## ScLa4Mg3(110) surface (P4/mmm), 5.5 Å film
DFT (PBEsol) results
surface energy γ: 0.90 J m-2